DFT (LDA) predicts that rutile iridium(IV) oxide (-0.75% biaxial strain in the (001) plane) has a N(E) within ~0.2 eV of EF of 0.436 states/eV per atom, an E(ε) − E(0) of 1.844 meV per atom and a mean in-plane stress σ∥ (positive = tensile) of -3.936 GPa.
DFT-PBEsol predicts that tetragonal FHK2 in P4/mmm (remark: doubtful) has an average electron effective mass of 0.73 m_e.
DFT-r2SCAN gives monoclinic AlAsGa3P3 in Cm (-1.5% biaxial strain in the (001) plane) a reciprocal of the direction-averaged inverse hole effective mass of 0.239 m_e.
DFT-PBEsol predicts that Ba2ZrTiSe6 in P-3m1 has an average volume per atom of 25.9 Å³/atom.